compound	space group	theory	result	experiment
InGa5Sb6	P3m1	MACE-MPA-0+D3(BJ) (machine-learned potential)	E_f -0.1 eV/atom	-
Ag3Al	Pm-3m	r2SCAN meta-GGA	crystal density 8.743 g/cm3; nearest-neighbor distance averaged over all atoms 2.866 Å; lattice constant a 4.053 Å; average nearest-neighbor distance at the 12-coordinate Al site 2.866 Å	Ag3Al (Mn type (cP20), P4332): density 8.7 g/cm³